Computed values

At the optB88-vdW//rev-vdW-DF2 level, H2 on Al/Rh-terminated RhAl(110) in the presence of preadsorbed iodine (4.9 × 10¹⁴ atoms/cm²) (simulation cell of 1.01 nm² in the surface plane) (remark: the same calculation in rev-vdW-DF2 missed its lab check on clean surfaces; it may split as it lands) shows a weakening of adsorption relative to the clean surface (positive if weaker) of 0.31 eV. According to HISS + transition-state theory with r²SCAN prefactors, H_i defect in amorphous In-W oxide, cation ratio In:W = 5:1 (site average) (remark: a learned potential made the glass; not checked against measurements; in r2SCAN it would probably ionise first at some sites) has a log10 k_hop(100 °C) in s⁻¹, minimum-Ea transfer of H from a metal cation to a lattice oxygen giving OH, charge state -1 of -1.8, a log10 k_hop(250 °C) in s⁻¹, minimum-Ea transfer of H from a metal cation to a lattice oxygen giving OH, charge state -1 of 2.5 and a log10 k_hop(400 °C) in s⁻¹, minimum-Ea transfer of H from a metal cation to a lattice oxygen giving OH, charge state -1 of 4.8. According to PBEsol on r²SCAN geometries, H on O's site (1.8 Å into the monoclinic HfO2(010) from the electrode's outer plane; nearest its centre are H at 0.0 Å, W at 1.9 Å and Hf at 2.1 Å) in a stack of monoclinic HfO2(010) between W(110) electrodes with 5.6 more O per nm² (remark: atoms' shifts narrowly missed their lab check; one small model of the interface; includes a wider rearrangement of the stack) has a defect-induced O 1s BE shift without final-state effects (one atom 2.7 Å from the defect center, higher signed value of the 2 site types there) of -0.62 eV, an initial-state W 4f BE with the defect minus that without it, for one atom 2.9 Å from the defect center of -0.31 eV, an initial-state O 1s BE with the defect minus that without it, for one atom 2.9 Å from the defect center of -0.02 eV, an initial-state O 1s BE with the defect minus that without it, for one atom 3.1 Å from the defect center of -0.19 eV, an initial-state W 4f BE with the defect minus that without it, for one atom 3.2 Å from the defect center of 0.00 eV and a defect-induced W 4f BE shift without final-state effects (one atom 3.3 Å from the defect center, lower signed value of the 2 site types there) of -0.07 eV. According to HSE06 ΔSCF on r²SCAN+rVV10 geometries, a C atom (in C7H7O; bonded to H and 2 C; one of 5 alike) of reacted benzaldehyde (turned into C7H7O (with H from the slab, on Si)) on Si(100)-(2×1), with one H on each dimer atom (coverage 0.85 per nm²) (remark: not checked against measurements; other products may be lower) has a core-level C 1s binding-energy shift (relative to C bonded to H and 2 C in gaseous benzaldehyde, a mean over 5 such atoms) of -1.65 eV.